First-principles data

bare monoclinic ZrO2(-111), C atom (in C2H6ClSi; bonded to 3 H and Si; one of 2 alike) of reacted SiMe2Cl2 (split into C2H6ClSi (on O and Zr) and Cl (on Zr)), coverage 0.75 per nm²
functional: HSE06 ΔSCF on r2SCAN+rVV10 geometries
remark: not checked against measurements; other products may be lower
core-level C 1s binding-energy shift (relative to C bonded to 3 H and Si in gaseous SiMe2Cl2): -0.90 eV

Re (P63/mmc), V on Re's site at the I2 stacking fault on (0001)
functional: r²SCAN
remark: not checked against measurements
E_seg at the site nearest the fault plane, negative for binding: -0.376 eV